Computed values

compound & space group & case & method & remark & result & observed \\
\hline
ZrNbPd$_2$Ga$_2$ & No. 6 & - & HSE06 & - & density of states within about 0.4 eV of the Fermi level 0.394 states/eV per atom; energy of mixing from NbPdGa and ZrPdGa in the I4mm structure 7.225 meV/atom & - \\
CuAl & No. 221 & +2.4% biaxial strain in (001), no Poisson relaxation & HSE06 & doubtful & energy relative to the unstrained cell 9.868 meV/atom & - \\
NaBrF$_2$ & No. 194 & constrained to the NaClF$_2$ lattice & PBEsol & - & static dielectric constant 5.8 & - \\
Fe$_2$Co$_3$Ge & No. 164 & uniaxial strain ∥ [0001]: -3% & r2SCAN & - & magnetic moment 1.82 μB/atom & - \\
AlInN2 & P-4m2 & +3% uniaxial strain along [100] & PBEsol & - & energy relative to the unstrained cell 7.253 meV/atom; uniaxial stress, positive in tension 6.042 GPa & - \\
La2Pd2GeAs & P-6m2 & at 1 GPa & rev-vdW-DF2 & - & density of states within about 0.2 eV of the Fermi level 0.589 states/eV per atom & - \\
Sc$_2$Ir$_3$Zn & No. 164 & - & HSE06 & - & bulk modulus 191 GPa & - \\
La$_2$NiSb & No. 38 & constrained to the Sc$_2$NiSb lattice & HSE06 & - & computed band gap 0.00 eV & - \\
Sr2CuSi & R3m & - & PBEsol & - & bulk modulus 24 GPa & - \\
InGaS$_2$ & No. 156 & - & PET-OMat-S+D3(BJ) (machine-learned potential) & - & lowest optical phonon at the zone centre (negative if imaginary) 21.95 cm⁻¹ & - \\
In$_3$Al$_3$P$_5$Bi & No. 8 & - & r2SCAN & - & formation energy -0.40 eV/atom & - \\
LaTlS$_2$ & No. 166 & - & PBEsol & - & long-wavelength refractive index (mean over directions) 2.696; birefringence (extraordinary less ordinary index) 0.013 & - \\
ZnCdSn$_2$P$_2$As$_2$ & No. 5 & uniaxial strain ∥ [001]: +1% & r2SCAN & - & energy relative to the unstrained cell 0.449 meV/atom; uniaxial stress, positive in tension 0.579 GPa & - \\
ZnAlPSe & R3m & +2.4% biaxial strain in the (0001) plane & r2SCAN & - & lattice constant a 4.015 Å; lattice constant c 19.08 Å; density 3.783 g/cm³; mean distance to the nearest neighbour 2.383 Å; shortest distance from Zn to its first shell of neighbours 2.339 Å; longest distance from Zn to its first shell of neighbours 2.491 Å & - \\
B$_3$N$_2$As & No. 119 & uniaxial strain ∥ [110]: +1.5% & GFN1-xTB (tight binding) & - & volume 8.3 Å³/atom & - \\
Sr$_2$Fe$_2$OS$_2$Cl$_2$ & No. 139 & +2% [001] uniaxial strain, lateral dimensions fixed & MACE-MPA-0 (machine-learned potential) & without LO-TO splitting & highest zone-center phonon 284 cm-1 & - \\
Li$_2$AlIrO$_4$ & No. 10 & - & PET-OMat-S (machine-learned potential) & - & bulk modulus 124 GPa & - \\
HfZrSnS$_6$ & No. 8 & - & PET-MAD-S 1.6+D3(BJ) (machine-learned potential) & - & lowest optical phonon at the zone centre (negative if imaginary) 47.98 cm⁻¹ & - \\
K2GeBr4 & C2/m & on the lattice of K2SnBr4 & r2SCAN & without LO-TO splitting & highest zone-center phonon 139 cm-1 & - \\
CdZn$_2$Te$_3$ & No. 9 & ε$_{biax}$ = -0.75% in the (001) plane & bond-order (force field) & - & volume 29.2 Å³/atom & - \\
A15 Fe & - & +2.4% biaxial strain in (001), no Poisson relaxation & PBEsol+SOC & doubtful: the result may owe much to the strain of another method's geometry & largest spin moment on one atom 2.523 μB & unstrained Fe (γ (fcc)): ordered moment 0.7 μB (for Fe, precipitates in fcc copper, 1.5-4.6 K, neutron diffraction) \\
LuInOSe$_2$ & No. 129 & - & PBEsol+U & - & electron effective mass 0.12 m_e & - \\
Cs$_3$KAg$_2$As$_2$ & No. 6 & - & HSE06 & - & volume 36.1 Å³/atom & - \\
GaAl$_3$BP$_5$ & No. 160 & - & PBEsol & without LO-TO splitting & highest zone-center phonon 718 cm-1 & - \\